Simulation summary

At the r2SCAN level, a neutral Ag vacancy in PdAu9Ag2 [P4/mmm] (24-atom cell) shows a density of states within about 0.4 eV of the Fermi level of 0.297 states/eV per atom.